Computed values

1. Pb2SSe (space group I41/amd), at 2 GPa: GGA-PBEsol (remark: without LO-TO splitting) highest phonon wavenumber at q = 0 (without LO–TO splitting) 189 cm⁻¹
2. NbWTiO9 (space group P3m1, no. 156), at the lattice parameters of NbWIrO9: r²SCAN mean NN distance 1.869 angstrom, average of the 6 shortest interatomic distances from the Ti site 1.898 angstrom